Calculated properties

tetragonal MoCu2 (#139)
functional: BEEF-vdW
remark: without LO-TO splitting
highest Γ-point phonon frequency: 214 cm-1

rhombohedral ordered SnS0.25Se0.25Te0.5 (#166)
functional: DFT (LDA)
V/N: 27 Å³ per atom

tetragonal BaFe2PAs (#107), -0.75% uniaxial strain along [100]
functional: DFT-r2SCAN
calculated energy gap: 0.0 eV

orthorhombic ordered MgAl1.5In1.5 (#21)
functional: PET-OMat-S (machine-learned potential)
remark: doubtful
E_mix (ref. MgIn3 and MgAl3, both I4/mmm): 77.73 meV atom⁻¹